OH-terminated amorphous SiO2 (4.1 OH nm⁻²), band of the bend of CH bonded to two C and Ru (mixed with the C-C stretch of CH bonded to two C and Ru; the 3rd highest in wavenumber of 4 such; 2 modes per cell) at the reacting site before the step O-H* + O-Ru(C5H5)* → (O)2Ru* + CpH (earlier: RuCp2 binds at O-H and loses Cp as CpH), 1.5 nm² cell / r2SCAN+rVV10 (remark: one small patch, and a learned potential made the glass) / share of the named motion in the band 52 %